Relaxed structures from a DFT study of a free-standing (011) film of 8 cation layers cut from non-polar orthorhombic (Pbcn) HfO2; indexed on a 4.9 × 5.7 × 5.2 Å cell, with 3 H2O taken up on each face per 38 Å² cell

They can include metastable forms, forms that only their symmetry keeps from distorting, and reference structures, such as a clean host or a free molecule. Many lattices were held, and may come from another functional. Learned potentials proposed many of the starting structures, and made any amorphous part.

A film (12 H, 16 Hf and 38 O atoms), relaxed in r2SCAN+rVV10:
66
Lattice="4.8995 0 0 0 7.7247 0 0 0 32.5" pbc="T T F"
H 1.184 2.425 7.024
O 3.763 0.565 7.442
H 2.845 0.955 7.431
H 3.674 7.308 7.46
O 1.487 1.903 7.771
H 2.966 4.914 8.103
O 3.554 5.664 8.243
H 2.023 6.847 8.595
H 2.825 2.599 8.681
O 1.105 7.105 8.806
Hf 0.128 1.245 9.209
O 3.579 2.715 9.313
O 1.249 4.178 9.677
Hf 4.872 5.662 9.82
O 3.87 7.586 10.223
O 1.378 1.547 10.717
Hf 2.397 3.405 11.118
O 3.76 4.893 11.352
O 1.123 6.333 11.554
Hf 2.513 0.112 11.723
O 3.563 1.946 12.124
O 1.116 3.681 12.656
Hf 0.033 5.492 13.101
O 3.592 7.016 13.267
O 1.37 0.722 13.463
Hf 4.898 2.226 13.625
O 3.824 4.04 14.083
O 1.368 5.799 14.589
Hf 2.46 7.615 15.018
O 3.809 1.401 15.182
O 1.131 2.823 15.39
Hf 2.475 4.338 15.57
O 3.571 6.157 15.992
O 1.122 0.184 16.512
Hf 0.027 2.003 16.934
O 3.581 3.517 17.112
O 1.359 4.939 17.323
Hf 0.01 6.451 17.485
O 3.819 0.542 17.916
O 1.376 2.3 18.421
Hf 2.45 4.114 18.877
O 3.821 5.619 19.041
O 1.144 7.048 19.235
Hf 2.483 0.848 19.404
O 3.567 2.66 19.848
O 1.116 4.393 20.379
Hf 0.067 6.228 20.781
O 3.576 0.007 20.949
O 1.313 1.447 21.153
Hf 4.848 2.934 21.386
O 3.83 4.794 21.786
O 1.425 6.477 22.279
Hf 2.426 0.677 22.683
O 3.701 2.162 22.829
O 1.132 3.626 23.19
Hf 2.582 5.094 23.295
O 3.556 6.959 23.702
H 0.378 3.743 23.822
H 4.474 7.218 23.912
O 1.101 0.674 24.253
H 0.515 1.426 24.394
O 3.942 4.435 24.732
H 1.226 6.755 25.042
H 0.399 5.383 25.073
O 1.316 5.774 25.061
H 3.641 3.907 25.476

A film (12 H, 16 Hf and 38 O atoms), relaxed in r2SCAN+rVV10:
66
Lattice="4.8995 0 0 0 7.7247 0 0 0 32.5" pbc="T T F"
H 0.669 2.701 6.982
H 2.722 1.515 7.552
O 3.343 0.76 7.659
O 1.06 2.372 7.795
H 2.721 0.085 8.014
H 3.012 5.365 7.96
O 3.863 5.063 8.285
O 1.061 7.233 8.774
H 3.685 3.548 8.912
H 1.303 3.678 8.86
Hf 0.108 1.211 9.211
O 3.646 2.777 9.543
O 1.367 4.266 9.659
Hf 0.034 5.867 9.799
O 3.795 7.573 10.245
O 1.365 1.605 10.741
Hf 2.5 3.418 11.228
O 3.796 4.954 11.368
O 1.153 6.323 11.578
Hf 2.46 0.148 11.746
O 3.549 1.95 12.201
O 1.111 3.7 12.695
Hf 0.007 5.511 13.111
O 3.576 7.044 13.288
O 1.342 0.726 13.499
Hf 0.01 2.25 13.683
O 3.801 4.061 14.098
O 1.355 5.813 14.617
Hf 2.455 7.622 15.043
O 3.795 1.42 15.223
O 1.119 2.841 15.431
Hf 2.462 4.361 15.6
O 3.564 6.17 16.023
O 1.113 0.199 16.541
Hf 0.013 2.014 16.977
O 3.573 3.534 17.143
O 1.353 4.954 17.357
Hf 0.005 6.466 17.517
O 3.812 0.552 17.955
O 1.369 2.313 18.457
Hf 2.446 4.128 18.91
O 3.817 5.632 19.076
O 1.138 7.062 19.269
Hf 2.476 0.861 19.442
O 3.563 2.673 19.881
O 1.112 4.407 20.414
Hf 0.063 6.241 20.816
O 3.569 0.018 20.985
O 1.308 1.458 21.191
Hf 4.843 2.948 21.42
O 3.827 4.806 21.823
O 1.418 6.489 22.319
Hf 2.422 0.689 22.721
O 3.696 2.175 22.861
O 1.128 3.637 23.226
Hf 2.578 5.106 23.332
O 3.553 6.971 23.736
H 0.374 3.753 23.859
H 4.471 7.227 23.948
O 1.105 0.686 24.301
H 0.523 1.439 24.448
O 3.936 4.448 24.771
H 0.396 5.395 25.113
O 1.314 5.785 25.101
H 1.225 6.767 25.083
H 3.632 3.925 25.518

A film (12 H, 16 Hf and 38 O atoms), relaxed in r2SCAN+rVV10:
66
Lattice="4.8995 0 0 0 7.7247 0 0 0 32.6" pbc="T T F"
H 0.675 2.693 6.992
H 2.723 1.511 7.565
O 3.347 0.759 7.667
O 1.063 2.369 7.808
H 2.729 0.078 8.018
H 2.996 5.359 7.994
O 3.856 5.064 8.302
O 1.061 7.229 8.786
H 3.686 3.545 8.923
H 1.302 3.675 8.871
Hf 0.109 1.207 9.222
O 3.647 2.774 9.554
O 1.367 4.264 9.669
Hf 0.034 5.864 9.813
O 3.795 7.571 10.257
O 1.365 1.603 10.751
Hf 2.5 3.415 11.238
O 3.795 4.952 11.382
O 1.153 6.322 11.589
Hf 2.46 0.147 11.757
O 3.549 1.949 12.212
O 1.111 3.699 12.704
Hf 0.007 5.509 13.123
O 3.577 7.043 13.299
O 1.343 0.724 13.51
Hf 0.012 2.25 13.693
O 3.802 4.06 14.112
O 1.358 5.812 14.626
Hf 2.459 7.62 15.053
O 3.796 1.421 15.233
O 1.122 2.839 15.44
Hf 2.46 4.364 15.613
O 3.564 6.171 16.036
O 1.111 0.198 16.548
Hf 0.014 2.008 16.984
O 3.577 3.533 17.16
O 1.351 4.95 17.366
Hf 0.013 6.468 17.53
O 3.807 0.559 17.969
O 1.364 2.31 18.47
Hf 2.464 4.107 18.916
O 3.778 5.66 19.081
O 1.111 7.071 19.282
Hf 2.47 0.866 19.463
O 3.529 2.669 19.952
O 1.074 4.441 20.359
Hf 4.883 6.266 20.811
O 3.513 0.029 21.049
O 1.241 1.382 21.177
Hf 0.06 3.023 21.447
O 3.818 4.794 21.848
O 1.319 6.509 22.34
Hf 2.273 0.626 22.759
O 3.763 2.077 22.986
O 1.276 3.477 23.012
Hf 2.43 5.023 23.289
H 3.759 2.678 23.77
O 3.433 6.939 23.779
H 4.342 7.218 23.981
O 1.072 0.655 24.394
H 0.599 1.468 24.597
O 3.685 4.191 24.742
H 0.211 5.103 24.968
O 1.105 5.55 25.043
H 0.985 6.516 25.128
H 3.282 4.079 25.608
